r2SCAN meta-GGA gives LiBa2AgP2(11-20) surface (space group P-6m2, no. 187) (d_slab = 11.1 Å) an ionisation energy of 3.3 eV.
HSE03+SOC predicts that KRhTe2(10-10) surface (space group P-3m1, no. 164) (d_slab = 17.7 Å) has an ionisation energy of 3.9 eV.
DFT-LDA gives a sheet of SnH2F2 (space group P21) (2 layers) an ionisation energy of 6.2 eV.
HSE06 hybrid DFT predicts that CdHgTe2(001) surface (space group Pnma, no. 62) (d_slab = 12.0 Å) has an ionisation energy of 5.1 eV.
TASK predicts that K2VBr6(001) surface (space group C2/m, no. 12) (d_slab = 11.8 Å) has an ionisation energy of 6.1 eV.
HSE12s gives the point defect Ga_Al^× in a sheet of GaAlS3 (20-atom host supercell) an ionisation energy of 7.5 eV.
HSE06 hybrid DFT gives a two-dimensional (2D) nanosheet of Ge3S2I2 (space group C2/m, no. 12) (2L) an ionisation energy of 5.5 eV.
DFT-LDA gives a two-dimensional (2D) nanosheet of TlCl2Br (space group Cm, no. 8) (layer count 1) (remark: doubtful) an ionisation energy of 7.7 eV.
DFT (PBEsol) predicts that Cd4ZnS5(100) surface (space group Imm2, no. 44) (d_slab = 4.0 Å) has an ionisation energy of 6.0 eV.
vdW-DF2 gives a two-dimensional (2D) nanosheet of KSnFBr2 (space group P2_1/m, no. 11) (layer count 1) an ionisation energy of 6.2 eV.
HSEsol predicts that SrCF(010) surface (space group C2/m, no. 12) (d_slab = 8.1 Å) has an ionisation energy of 5.5 eV.
r²SCAN+D3(BJ)-ATM predicts that InAlO3(11-20) surface (space group R3c, no. 161) (d_slab = 10.3 Å) has an ionisation energy of 6.9 eV.